Relaxed structures from a DFT study of interstitial O near the interface of HfO2/SiO2 on Si(001)

They can include metastable forms and reference structures, such as a clean host or a free molecule. Learned potentials proposed many of the starting structures, and made any amorphous part.

A periodic cell (H4Hf33O131Si122, charge -2), relaxed in r2SCAN:
290
Lattice="10.8885 0 0 0 10.8885 0 1.0762 -0.3654 37.9438" pbc="T T T"
O 2.868 2.723 0.175
O 8.324 8.108 0.218
Si 9.474 9.258 0.246
Si 4.047 3.85 0.282
Si 1.603 1.725 0.419
Si 2.01 7.029 0.352
Si 4.113 9.373 0.401
Si 7.522 1.784 0.547
Si 7.206 6.962 0.486
Si 9.196 3.566 0.593
Si 0.253 8.133 1.522
Si 2.838 0.037 1.599
Si 5.69 2.77 1.638
Si 8.498 0.01 1.698
Si 3.037 5.455 1.71
Si 5.641 8.186 1.733
Si 8.316 5.371 1.781
Si 0.109 2.753 1.853
Si 4.285 1.363 2.956
Si 9.796 6.78 2.976
Si 1.54 9.514 2.979
Si 7.046 9.563 3.029
Si 1.572 4.147 3.059
Si 6.938 4.09 3.144
Si 4.349 6.794 3.115
Si 9.791 1.28 3.184
Si 8.414 8.15 4.347
Si 5.639 0.013 4.365
Si 2.94 2.721 4.356
Si 8.355 2.691 4.425
Si 0.22 5.477 4.422
Si 2.919 8.176 4.37
Si 5.652 5.452 4.516
Si 0.267 10.818 4.474
Si 4.294 9.527 5.742
Si 6.987 1.347 5.764
Si 1.617 1.354 5.767
Si 4.26 4.063 5.782
Si 9.741 4.075 5.755
Si 1.574 6.83 5.763
Si 7.068 6.82 5.782
Si 9.745 9.479 5.775
Si 2.96 -0.001 7.14
Si 8.369 -0.023 7.088
Si 0.22 2.708 7.106
Si 5.644 2.713 7.12
Si 8.399 5.43 7.142
Si 2.912 5.451 7.109
Si 0.213 8.14 7.146
Si 5.669 8.172 7.112
Si 9.725 1.338 8.449
Si 4.32 1.362 8.503
Si 1.561 4.096 8.467
Si 7.008 4.061 8.48
Si 4.3 6.786 8.46
Si 9.75 6.786 8.515
Si 1.58 9.508 8.48
Si 7.034 9.528 8.478
Si 5.702 0.005 9.844
Si 11.062 -0.042 9.805
Si 8.36 2.68 9.829
Si 2.951 2.764 9.809
Si 5.648 5.425 9.834
Si 2.962 8.151 9.83
Si 8.372 8.156 9.849
Si 11.097 5.418 9.867
Si 1.561 1.362 11.051
Si 4.31 4.084 11.24
Si 9.688 4.054 11.184
Si 1.592 6.794 11.192
Si 6.989 6.798 11.188
Si 4.366 9.507 11.167
Si 9.713 9.51 11.239
Si 7.04 1.332 11.264
Si 2.967 0.05 12.359
Si 11.072 2.632 12.432
Si 8.32 5.432 12.539
Si 11.117 8.147 12.549
Si 5.672 2.706 12.611
Si 2.964 5.489 12.587
Si 5.699 8.165 12.609
Si 8.342 -0.074 12.676
Si 1.551 4.007 13.718
Si 1.669 9.59 13.718
Si 4.294 1.265 13.871
Si 9.785 1.293 13.913
Si 9.736 6.771 13.874
Si 6.968 4.112 13.99
Si 4.254 6.912 14.007
Si 7.037 9.44 14.152
Si 2.675 2.469 15.044
Si 10.911 5.136 15.038
Si 8.651 2.919 15.129
Si 0.567 0.16 15.155
Si 3.296 8.768 15.185
Si 5.122 10.378 15.203
Si 5.816 5.763 15.306
Si 8.289 7.776 15.453
O 1.592 1.361 15.573
O 9.785 4.038 15.56
O 7.073 6.723 15.697
H 0.769 5.805 16.119
O 7.973 2.128 16.386
O 3.218 3.232 16.36
O 11.213 10.204 16.532
H 5.37 -0.054 16.598
O 2.534 8.659 16.647
O 5.041 5.524 16.71
O 8.995 7.944 16.91
Si 1.308 9.327 17.521
O 6.471 3.706 17.764
O 1.117 3.915 17.804
Si 7.768 2.742 17.897
Si 2.647 3.344 17.89
O 10.119 5.783 18.016
Si 5.301 4.761 18.124
O 11.298 8.15 18.138
O 9.21 3.401 18.154
Si 9.866 7.374 18.2
O 2.706 1.873 18.524
Si 10.545 4.281 18.524
O 3.83 4.23 18.597
O 1.969 10.252 18.659
O 7.291 1.644 18.947
O 5.921 5.716 19.264
Si 2.083 0.756 19.513
O 9.094 7.739 19.586
O 0.6 1.261 19.889
O 6.683 10.197 19.92
O 10.772 3.927 20.042
Si 7.501 0.684 20.237
O 9.109 0.509 20.331
O 10.848 6.278 20.694
O 2.978 0.577 20.826
Si 6.54 5.47 20.767
O 7.989 4.797 20.853
Si 10.376 1.187 21.043
Si 9.88 7.49 21.046
O 6.522 7.003 21.402
Hf 5.944 9.081 21.351
O 5.456 4.486 21.513
O 7.003 1.259 21.65
Hf 9.932 4.698 21.651
O 3.238 5.864 21.668
O 10.156 8.909 21.69
O 10.06 2.523 21.967
O 4.181 8.315 22.042
O 3.095 3.186 22.056
O 1.58 7.926 22.075
Si 3.99 4.506 22.167
O 10.924 0.317 22.304
O 9.152 6.678 22.352
Si 2.973 7.283 22.396
O 5.025 10.589 22.602
Hf 3.268 1.097 22.723
O 7.308 9.198 22.683
O 11.416 4.922 23.123
Hf 11.487 9.334 23.125
O 2.473 10.104 23.336
Hf 7.444 7.224 23.378
Hf 6.601 0.785 23.563
O 1.626 1.934 23.587
O 5.003 2.057 23.695
O 3.898 4.693 23.827
Hf 10.434 1.665 23.893
O 6.695 5.338 23.893
O 8.381 1.906 24.008
O 9.095 4.551 24.078
O 3.197 7.26 24.07
Hf 1.901 3.888 24.16
Hf 4.295 9.302 24.152
O 5.681 7.723 24.283
O 11.399 7.863 24.625
O 10.643 -0.176 24.736
Hf 10.346 6.022 24.719
Hf 7.554 3.647 24.927
O 8.686 7.478 24.912
O 6.085 10.177 24.949
Hf 5.059 5.955 25.031
O 3.668 0.42 25.124
O 11.096 3.075 25.261
O 1.305 5.5 25.507
O 6.623 1.643 25.626
Hf 4.594 2.233 25.752
O 2.764 3.069 25.907
O 5.628 4.066 25.892
Hf 2.064 7.353 25.966
O 3.599 8.826 26.052
O 3.71 6.067 26.516
O 6.641 6.35 26.468
O 8.586 9.793 26.547
O 9.779 6.045 26.658
Hf 10.494 10.492 26.748
Hf 6.793 -0.2 26.765
O 1.442 0.828 26.914
O 7.98 3.764 26.893
Hf 8.26 7.609 26.881
O 1.194 9.152 26.893
Hf 3.003 10.528 26.925
O 9.922 1.518 27.036
Hf 0.95 2.769 27.125
O 4.714 0.866 27.405
O 6.476 8.855 27.623
Hf 6.5 4.903 27.882
O 1.879 6.931 28.085
O 9.907 7.956 28.138
O 10.392 3.931 28.231
O 7.275 1.119 28.258
O 2.24 3.823 28.338
Hf 8.857 2.532 28.354
O 4.908 3.62 28.406
Hf 3.327 5.538 28.468
O 8.015 6.125 28.623
Hf 9.954 5.87 28.764
O 5.172 6.392 28.894
O 2.747 9.726 28.885
O 10.589 10.378 28.882
Hf 11.679 8.55 28.974
Hf 5.589 1.864 29.208
O 0.922 1.9 29.41
O 7.274 3.468 29.427
Hf 5.727 8.326 29.406
O 5.374 10.482 29.73
O 3.711 1.515 29.932
Hf 2.364 2.998 30.2
O 11.071 6.952 30.163
O 9.259 1.906 30.288
O 2.897 5.141 30.397
O 7.345 8.198 30.395
Hf 3.559 10.369 30.535
Hf 10.872 0.525 30.574
O 9.524 4.661 30.793
O 4.365 8.469 30.929
O 0.912 9.387 30.899
O 5.842 2.501 31.266
Hf 7.918 3.247 31.377
O 1.941 0.857 31.648
O 1.061 3.708 31.68
Si 7.694 8.423 31.948
Si 10.575 4.508 31.992
O 3.501 3.402 32.095
O 7.072 4.937 32.098
Hf 11.15 7.876 32.112
O 9.156 7.873 32.23
O 9.875 0.112 32.299
O 2.374 7.231 32.296
O 7.445 9.974 32.32
Hf 2.5 5.202 32.441
Si 4.823 2.612 32.528
O 7.805 1.734 32.669
O 11.219 5.825 32.659
O 6.497 7.609 32.794
O 3.219 9.851 32.759
Si 8.401 0.265 32.921
Si 2.743 0.486 33.022
O 4.248 1.149 32.962
O 4.722 5.957 32.964
Hf 4.048 7.966 32.958
O 9.786 3.587 33.114
Si 6.369 5.951 33.097
O 5.435 3.333 33.87
O 11.198 8.717 33.94
O 1.918 0.784 34.351
O 2.432 5.19 34.428
O 7.179 5.839 34.523
O 8.252 0.066 34.554
Si 9.986 3.441 34.753
O 3.416 7.619 34.848
O 11.507 2.892 35.13
O 8.799 2.509 35.309
O 9.63 4.908 35.33
O 9.257 7.462 35.271
O 3.484 2.547 35.384
Si 5.109 2.805 35.379
Si 2.441 6.447 35.43
Si 10.761 8.128 35.353
Si 1.954 1.962 35.461
Si 8.478 6.058 35.474
Si 7.808 1.242 35.557
O 6.197 1.581 35.553
O 11.825 6.978 35.763
O 5.439 3.809 36.635
O 10.802 9.217 36.606
O 1.861 1.262 36.932
O 2.866 5.865 36.906
O 7.847 5.997 36.981
O 8.146 0.758 37.063
H 5.84 9.578 37.136
H 10.781 3.641 37.227
O 4.108 7.87 37.886

A periodic cell (H4Hf33O131Si122, charge -2), relaxed in r2SCAN:
290
Lattice="10.8885 0 0 0 10.8885 0 1.0762 -0.3654 37.9438" pbc="T T T"
O 2.884 2.718 0.157
O 8.346 8.102 0.204
Si 9.484 9.263 0.239
Si 4.058 3.851 0.271
Si 2.026 7.04 0.346
Si 1.616 1.724 0.412
Si 4.136 9.378 0.409
Si 7.533 1.788 0.542
Si 7.22 6.964 0.483
Si 9.21 3.568 0.594
Si 0.27 8.142 1.52
Si 2.856 0.041 1.603
Si 5.704 2.775 1.637
Si 8.511 0.013 1.695
Si 3.051 5.457 1.701
Si 5.662 8.188 1.739
Si 8.333 5.374 1.782
Si 0.128 2.755 1.85
Si 4.306 1.367 2.963
Si 9.817 6.783 2.98
Si 1.561 9.515 2.985
Si 7.069 9.564 3.037
Si 1.593 4.147 3.06
Si 6.959 4.089 3.148
Si 4.37 6.789 3.115
Si 9.811 1.279 3.183
Si 5.663 0.014 4.375
Si 2.962 2.726 4.366
Si 8.381 2.69 4.431
Si 0.247 5.478 4.429
Si 2.944 8.174 4.375
Si 8.439 8.153 4.358
Si 5.676 5.453 4.522
Si 0.289 10.821 4.48
Si 7.018 1.346 5.777
Si 1.641 1.354 5.777
Si 4.286 4.065 5.795
Si 9.77 4.072 5.765
Si 1.606 6.828 5.774
Si 7.093 6.819 5.794
Si 4.321 9.524 5.754
Si 9.773 9.48 5.788
Si 2.987 -0.002 7.15
Si 8.402 -0.021 7.11
Si 0.251 2.708 7.127
Si 5.673 2.712 7.132
Si 2.948 5.455 7.132
Si 5.699 8.172 7.132
Si 8.429 5.429 7.153
Si 0.245 8.139 7.157
Si 9.757 1.339 8.48
Si 4.355 1.354 8.515
Si 1.602 4.093 8.487
Si 7.039 4.06 8.492
Si 4.337 6.788 8.496
Si 9.787 6.78 8.528
Si 1.611 9.506 8.495
Si 7.071 9.524 8.5
Si 11.098 -0.05 9.832
Si 2.998 2.759 9.829
Si 5.739 0.004 9.864
Si 8.383 2.686 9.856
Si 5.697 5.421 9.865
Si 11.135 5.414 9.884
Si 8.412 8.147 9.87
Si 2.993 8.163 9.861
Si 1.607 1.357 11.069
Si 9.719 4.059 11.205
Si 1.625 6.793 11.214
Si 7.051 6.784 11.229
Si 4.408 9.517 11.201
Si 7.066 1.333 11.297
Si 4.367 4.067 11.27
Si 9.746 9.498 11.268
Si 3.027 0.08 12.402
Si 11.094 2.618 12.429
Si 8.394 5.438 12.61
Si 3.009 5.475 12.586
Si 11.146 8.133 12.588
Si 5.745 8.155 12.627
Si 8.366 -0.081 12.698
Si 5.724 2.704 12.682
Si 1.557 4.02 13.685
Si 1.728 9.576 13.708
Si 9.829 1.268 13.924
Si 4.318 1.296 13.97
Si 9.794 6.78 13.987
Si 4.324 6.865 14.01
Si 7.068 4.089 14.063
Si 7.056 9.438 14.18
Si 2.636 2.52 15.075
Si 11.01 5.14 15.125
Si 0.618 0.126 15.15
Si 8.784 2.903 15.207
Si 3.324 8.69 15.164
Si 5.125 10.348 15.244
Si 5.89 5.74 15.344
Si 8.31 7.814 15.532
O 1.597 1.36 15.572
O 9.934 3.992 15.628
O 7.096 6.75 15.776
H 0.976 5.732 16.168
O 2.96 3.413 16.382
O 8.219 2.119 16.512
O 11.288 10.152 16.518
O 2.495 8.449 16.571
H 5.392 -0.131 16.651
O 5.103 5.431 16.729
O 8.974 8.082 16.996
Si 1.376 9.243 17.482
O 6.281 3.359 17.672
O 10.106 5.858 17.847
Si 7.776 2.752 17.958
Si 2.512 3.385 17.959
Si 5.27 4.549 18.083
O 1.021 3.973 18.161
Si 9.884 7.398 18.223
O 11.307 8.202 18.235
O 8.927 3.796 18.343
O 2.671 1.853 18.412
O 2.246 10.151 18.49
O 3.774 4.203 18.622
Si 10.426 4.428 18.836
O 7.482 1.579 18.996
O 6.054 5.359 19.242
Si 2.146 0.647 19.352
O 0.608 0.885 19.689
O 9.121 7.725 19.657
O 6.846 10.16 20.049
O 10.409 3.066 20.136
O 10.598 5.4 20.153
Si 7.614 0.698 20.339
O 3.06 0.595 20.681
O 9.189 0.581 20.662
Si 6.358 5.141 20.82
Si 10.531 1.5 20.882
Hf 6.047 8.81 21.234
O 7.815 4.637 21.281
Si 9.275 7.99 21.259
O 5.202 4.146 21.416
O 6.259 6.644 21.435
O 6.954 1.394 21.639
O 3.213 5.826 21.639
Hf 9.842 4.468 21.686
O 10.259 9.149 21.663
O 4.164 8.294 21.863
O 2.7 3.22 22.041
O 7.846 8.443 22.001
Si 3.788 4.395 22.137
O 1.56 7.86 22.057
O 11.48 0.587 22.184
O 9.456 6.638 22.205
O 10.073 2.481 22.277
Si 2.994 7.272 22.319
Hf 2.838 1.12 22.573
O 5.587 10.187 22.565
Hf 0.725 9.418 23.04
O 11.308 4.915 23.115
Hf 7.553 6.552 23.214
O 2.68 10.053 23.249
Hf 6.482 0.913 23.486
O 4.693 1.856 23.506
O 3.784 4.583 23.809
O 6.406 4.967 23.811
O 1.624 1.958 23.936
Hf 10.447 1.639 24.025
O 8.828 4.88 23.971
O 3.298 7.246 24.001
O 5.854 7.575 24.01
O 8.35 1.933 24.119
Hf 4.457 9.216 24.08
Hf 1.79 3.948 24.231
Hf 10.374 6.157 24.594
O 11.458 7.94 24.571
O 8.621 7.469 24.718
O 10.665 10.617 24.652
O 6.149 10.183 24.901
Hf 7.487 3.62 24.993
Hf 5.003 5.934 24.96
O 3.662 0.343 25.191
O 10.928 3.192 25.321
O 6.429 1.727 25.504
O 1.287 5.586 25.454
Hf 4.414 2.211 25.631
O 2.663 3.151 25.998
O 5.538 4.054 25.97
Hf 2.109 7.391 25.952
O 3.688 8.794 26.008
O 6.626 6.33 26.324
O 8.582 9.808 26.444
O 3.691 6.056 26.478
O 9.742 6.085 26.534
Hf 6.816 -0.192 26.702
Hf 8.248 7.612 26.695
Hf 10.504 10.449 26.722
O 1.413 0.817 26.866
O 7.945 3.788 26.905
O 1.25 9.164 26.858
Hf 2.998 10.504 26.917
O 9.871 1.473 26.99
Hf 0.909 2.764 27.158
O 4.606 1.021 27.398
O 6.474 8.899 27.551
Hf 6.441 4.948 27.852
O 1.875 6.951 28.049
O 9.926 8.005 27.982
O 7.209 1.176 28.163
O 10.326 3.951 28.194
Hf 8.824 2.523 28.332
O 2.143 3.885 28.367
O 4.825 3.764 28.523
Hf 3.324 5.542 28.464
O 7.986 6.19 28.514
Hf 9.916 5.912 28.649
O 5.167 6.469 28.823
O 10.584 10.384 28.835
Hf 11.665 8.551 28.948
O 2.725 9.719 28.905
Hf 5.524 1.931 29.146
O 0.896 1.912 29.368
O 7.241 3.489 29.382
Hf 5.74 8.381 29.36
O 5.359 10.517 29.648
O 3.685 1.541 29.934
O 10.99 6.975 30.095
O 9.219 1.892 30.244
Hf 2.335 3.026 30.192
O 2.884 5.188 30.391
O 7.346 8.235 30.366
Hf 10.852 0.525 30.547
Hf 3.572 10.394 30.52
O 9.483 4.654 30.774
O 4.404 8.51 30.913
O 11.736 9.393 30.873
O 5.814 2.519 31.236
Hf 7.877 3.266 31.343
O 1.895 0.871 31.622
O 1.034 3.724 31.653
Si 7.67 8.445 31.93
Si 10.542 4.516 31.965
O 3.476 3.426 32.078
O 7.042 4.949 32.081
Hf 11.113 7.888 32.095
O 9.127 7.888 32.222
O 9.849 0.127 32.266
O 2.355 7.255 32.259
O 7.419 9.995 32.306
Hf 2.474 5.224 32.428
Si 4.798 2.627 32.501
O 7.789 1.757 32.64
O 11.196 5.842 32.612
O 3.184 9.865 32.718
O 6.479 7.623 32.769
Si 8.38 0.288 32.9
O 4.213 1.158 32.912
Hf 4.029 7.982 32.933
Si 2.706 0.499 32.993
O 4.703 5.976 32.956
O 9.783 3.6 33.108
Si 6.352 5.968 33.087
O 5.416 3.331 33.848
O 11.177 8.723 33.918
O 1.901 0.796 34.333
O 2.41 5.221 34.411
O 8.248 0.091 34.532
O 7.171 5.857 34.508
Si 9.982 3.457 34.746
O 3.398 7.648 34.823
O 11.503 2.902 35.124
O 8.792 2.527 35.298
O 9.624 4.926 35.317
O 9.244 7.479 35.258
Si 10.747 8.145 35.342
O 3.477 2.552 35.365
Si 5.103 2.811 35.365
Si 2.431 6.474 35.419
Si 7.807 1.257 35.549
O 6.194 1.589 35.535
Si 1.948 1.968 35.454
Si 8.468 6.072 35.466
O 11.814 6.999 35.752
O 5.438 3.814 36.619
O 10.796 9.233 36.594
O 1.869 1.263 36.922
O 2.87 5.894 36.889
O 7.846 6.008 36.975
O 8.15 0.771 37.053
H 5.866 9.585 37.146
H 10.79 3.644 37.225
O 4.134 7.875 37.881

A periodic cell (H4Hf33O131Si122, charge -2), relaxed in r2SCAN:
290
Lattice="10.8885 0 0 0 10.8885 0 1.0762 -0.3654 37.9438" pbc="T T T"
O 2.893 2.726 0.178
O 8.354 8.111 0.216
Si 9.495 9.269 0.236
Si 4.068 3.859 0.279
Si 2.036 7.043 0.348
Si 1.625 1.732 0.425
Si 4.145 9.38 0.391
Si 7.546 1.796 0.545
Si 7.229 6.972 0.488
Si 9.225 3.576 0.589
Si 0.284 8.152 1.512
Si 2.872 0.045 1.591
Si 5.72 2.787 1.636
Si 8.53 0.024 1.692
Si 3.067 5.469 1.704
Si 5.672 8.201 1.732
Si 8.348 5.381 1.776
Si 0.138 2.769 1.854
Si 4.322 1.373 2.947
Si 9.833 6.792 2.963
Si 1.576 9.524 2.973
Si 7.083 9.577 3.022
Si 6.975 4.101 3.142
Si 1.608 4.161 3.054
Si 4.385 6.804 3.11
Si 9.826 1.29 3.179
Si 2.98 2.734 4.345
Si 8.455 8.163 4.333
Si 5.679 0.028 4.356
Si 8.395 2.703 4.421
Si 0.26 5.493 4.413
Si 2.958 8.188 4.364
Si 5.693 5.467 4.511
Si 0.308 10.832 4.467
Si 9.786 4.089 5.745
Si 4.339 9.541 5.733
Si 1.662 1.367 5.756
Si 7.03 1.357 5.757
Si 4.303 4.074 5.772
Si 1.616 6.842 5.755
Si 7.115 6.835 5.772
Si 9.787 9.487 5.762
Si 3.01 0.017 7.128
Si 8.416 -0.016 7.077
Si 0.272 2.725 7.096
Si 5.69 2.725 7.109
Si 8.449 5.447 7.131
Si 2.959 5.463 7.099
Si 0.259 8.155 7.135
Si 5.72 8.189 7.101
Si 9.777 1.347 8.426
Si 4.353 6.8 8.442
Si 4.372 1.375 8.497
Si 1.618 4.106 8.461
Si 7.058 4.077 8.461
Si 9.804 6.798 8.508
Si 1.631 9.524 8.461
Si 7.086 9.539 8.474
Si 5.755 0.02 9.839
Si 11.122 -0.021 9.786
Si 8.413 2.69 9.797
Si 3.015 2.781 9.809
Si 5.7 5.439 9.815
Si 3.018 8.17 9.806
Si 8.428 8.166 9.845
Si 11.158 5.432 9.857
Si 1.625 1.374 11.042
Si 7.096 1.362 11.244
Si 9.746 4.049 11.15
Si 4.379 4.106 11.243
Si 1.666 6.81 11.171
Si 7.043 6.796 11.175
Si 4.415 9.519 11.156
Si 9.78 9.531 11.215
Si 3.028 0.068 12.36
Si 11.138 2.652 12.412
Si 8.373 5.404 12.507
Si 11.191 8.164 12.514
Si 8.412 -0.035 12.636
Si 5.748 2.733 12.62
Si 3.036 5.517 12.586
Si 5.746 8.167 12.586
Si 1.606 4.041 13.699
Si 1.737 9.592 13.714
Si 9.799 6.757 13.781
Si 4.355 1.301 13.868
Si 9.859 1.313 13.893
Si 7.061 4.108 14.032
Si 4.333 6.918 14.034
Si 7.094 9.475 14.068
Si 2.724 2.51 15.033
Si 10.983 5.186 15.028
Si 0.634 0.176 15.135
Si 8.785 2.934 15.168
Si 3.389 8.807 15.178
Si 5.211 10.41 15.17
Si 5.925 5.786 15.336
Si 8.365 7.821 15.292
O 1.65 1.389 15.536
O 9.887 4.081 15.604
O 7.163 6.789 15.681
H 0.849 5.899 16.075
O 3.202 3.279 16.371
O 8.26 2.115 16.475
O 11.305 10.26 16.535
H 5.487 -0.042 16.567
O 9.209 8.076 16.642
O 2.668 8.767 16.662
O 5.217 5.533 16.777
Si 1.41 9.394 17.518
O 6.456 3.491 17.645
O 1.099 4.022 17.808
Si 7.862 2.716 17.945
Si 2.618 3.41 17.898
O 10.104 5.94 17.945
Si 9.916 7.565 18.046
Si 5.385 4.614 18.11
O 0.542 8.169 18.079
O 9.176 3.568 18.376
O 2.645 1.957 18.573
O 3.863 4.246 18.574
Si 10.56 4.483 18.571
O 2.013 10.316 18.688
O 7.406 1.58 18.973
O 9.027 8.319 19.183
O 6.142 5.345 19.336
Si 2.04 0.818 19.55
O 11.406 1.282 19.866
O 6.63 10.13 20.009
O 10.959 4.311 20.095
Si 7.47 0.621 20.285
O 9.065 0.393 20.489
O 9.777 6.458 20.51
Si 9.319 7.966 20.791
O 2.902 0.644 20.89
Si 6.354 5.176 20.942
Si 10.355 1.156 21.079
Hf 5.992 8.761 21.285
O 5.268 4.086 21.484
O 7.829 4.835 21.515
O 10.314 8.988 21.481
O 6.947 1.302 21.644
O 6.059 6.634 21.553
Hf 9.924 4.837 21.708
O 3.266 5.764 21.676
O 7.905 8.217 21.696
O 10.025 2.524 21.938
O 4.087 8.304 21.87
O 1.525 7.697 22.111
O 2.823 3.162 22.212
Si 3.873 4.367 22.24
O 11.015 0.333 22.325
Si 2.995 7.204 22.356
O 5.529 10.185 22.598
Hf 3.051 1.054 22.84
O 9.601 6.604 22.864
Hf 11.491 9.21 23.048
O 11.372 4.805 23.146
Hf 7.621 6.594 23.235
O 2.521 9.967 23.275
Hf 6.534 0.861 23.552
O 4.847 1.939 23.616
O 1.549 1.854 23.787
Hf 10.37 1.643 23.907
O 3.842 4.613 23.892
O 6.486 5.028 23.919
O 8.324 1.895 24.03
O 3.305 7.221 24.032
O 5.851 7.629 24.021
Hf 4.412 9.174 24.099
Hf 1.839 3.865 24.237
O 8.918 4.64 24.216
O 10.552 -0.203 24.722
Hf 10.329 6.049 24.715
O 11.419 7.893 24.667
O 8.491 7.416 24.902
O 6.119 10.166 24.943
Hf 5.044 5.969 25.019
O 3.623 0.371 25.073
Hf 7.477 3.584 25.052
O 10.987 3.076 25.308
O 1.321 5.513 25.484
O 6.521 1.655 25.605
Hf 4.502 2.217 25.749
O 2.687 3.027 25.979
O 5.53 4.025 26.005
Hf 2.08 7.346 25.977
O 3.653 8.787 26.006
O 3.696 6.047 26.517
O 6.56 6.321 26.46
O 8.55 9.779 26.559
O 9.723 6.069 26.677
Hf 10.472 10.458 26.735
Hf 6.778 -0.22 26.77
Hf 8.204 7.591 26.84
O 1.4 0.794 26.893
O 1.21 9.145 26.881
Hf 2.969 10.488 26.883
O 7.909 3.758 26.986
O 9.864 1.475 27.078
Hf 0.88 2.732 27.168
O 4.621 0.902 27.391
O 6.403 8.866 27.61
Hf 6.424 4.91 27.939
O 1.859 6.933 28.069
O 9.885 7.978 28.118
O 7.203 1.129 28.248
O 10.324 3.923 28.246
Hf 8.811 2.513 28.396
O 2.155 3.846 28.351
O 4.822 3.67 28.545
Hf 3.292 5.528 28.477
O 7.951 6.139 28.634
Hf 9.893 5.88 28.749
O 5.125 6.42 28.909
O 2.741 9.709 28.859
O 10.583 10.371 28.886
Hf 11.653 8.539 28.965
Hf 5.532 1.863 29.236
O 0.892 1.894 29.406
Hf 5.687 8.349 29.412
O 7.224 3.448 29.467
O 5.324 10.501 29.733
O 3.658 1.508 29.953
Hf 2.333 3.013 30.199
O 11.03 6.951 30.152
O 9.226 1.883 30.313
O 2.846 5.16 30.405
O 7.313 8.231 30.392
Hf 3.496 10.362 30.532
Hf 10.849 0.513 30.579
O 9.484 4.645 30.811
O 4.335 8.482 30.939
O 0.924 9.377 30.892
O 5.817 2.459 31.293
Hf 7.885 3.236 31.405
O 1.896 0.85 31.664
O 1.034 3.7 31.686
Si 7.668 8.427 31.948
Si 10.548 4.5 31.998
O 3.486 3.412 32.086
O 7.035 4.924 32.114
Hf 11.128 7.87 32.102
O 9.132 7.875 32.219
O 9.853 0.081 32.3
O 2.35 7.23 32.303
O 7.416 9.971 32.348
Hf 2.475 5.202 32.449
Si 4.789 2.603 32.541
O 7.799 1.726 32.701
O 11.196 5.823 32.654
O 6.475 7.603 32.788
O 3.181 9.848 32.77
Si 8.387 0.253 32.939
Si 2.701 0.48 33.036
O 4.199 1.153 32.987
O 4.696 5.959 32.981
Hf 4.022 7.969 32.963
O 9.773 3.583 33.132
Si 6.343 5.951 33.108
O 5.414 3.326 33.874
O 11.185 8.708 33.931
O 1.887 0.782 34.371
O 2.406 5.193 34.438
O 7.163 5.847 34.531
O 8.254 0.059 34.574
Si 9.976 3.443 34.769
O 3.393 7.627 34.855
O 11.498 2.896 35.148
O 8.791 2.51 35.329
O 9.616 4.912 35.339
O 9.244 7.469 35.271
Si 10.75 8.131 35.349
O 3.474 2.546 35.397
Si 5.101 2.8 35.385
Si 2.423 6.452 35.436
Si 1.944 1.963 35.476
Si 8.465 6.065 35.478
Si 7.803 1.24 35.568
O 6.19 1.577 35.56
O 11.807 6.981 35.775
O 5.444 3.814 36.629
O 10.802 9.231 36.594
O 1.865 1.265 36.949
O 2.865 5.876 36.91
O 7.845 6.011 36.99
O 8.142 0.76 37.076
H 5.874 9.583 37.127
H 10.816 3.657 37.227
O 4.146 7.872 37.874
